Computed values

Within ωB97X-D3(BJ), gaseous Sb(OH) (name: hydroxoantimony) is found to have a distance between Sb and O of 1.965 angstrom.
Within B3LYP-D4/C-PCM, the second intermediate in the aqueous cleavage of the Sb-O bond of Sb(OH)2-OSb(OH)2 (a cluster model of the native oxide of a III-V compound of Sb) by HF (3 further explicit waters, etchant at 1 mol/L, associative path; at this point: adduct) is found to have an antimony–oxygen separation along the bond to the leaving group of 2.329 angstrom, an interatomic distance between Sb and F in the new bond of 2.075 angstrom and an angle θ between the newly formed bond and the bond to the leaving group (LG) of 160 degrees.
Within ωB97X-D3(BJ), gaseous SbOBr2⁻ (singlet, anion of: dibromooxoantimony) is found to have a distance between Sb and O of 1.811 angstrom, a distance between the central Sb atom and a coordinating Br atom of 2.618 angstrom, a bond angle ∠(Br–Sb–Br) of 95 degrees, a smallest Br–Sb–O bond angle of 103 degrees and a max. bond angle Br-Sb-O of 104 degrees.